Calculated properties

When one Ta atom on free-standing monolayer 1H-MoTe2 with O in place of one Te of the upper face is calculated with HSE06+rVV10 on r2SCAN+rVV10 geometries (remark: not checked against measurements; the top is a crossing of two electronic states; the path crosses beside the opening; a trap on the path costs more to leave; from below, a trap on the path costs more to leave), the penetration barrier from above, relative to the landing site is 4.93 eV and the bottom-to-top penetration barrier (Eb) from the as-landed adsorbed state is 0.13 eV.